DFT results

Compound, System, Method, ⟨d⟩ of the stretching bonds [Å]
hydroxylated (101) face of α-cristobalite SiO₂ with 4.9 OH nm⁻² present as single silanols, "band of the O-H stretch of OH bonded to Hf and Si (one mode per cell) at the reacting site before the step Hf-O-H* + AlMe3 → Hf-O-AlMe2* + CH4 (earlier: HfCl4 binds at O-H and loses Cl as HCl, then H2O replaces the grafted group's Cl with OH, releasing HCl (three times)), computational cell 1.6 nm² in area", PBEsol, 0.982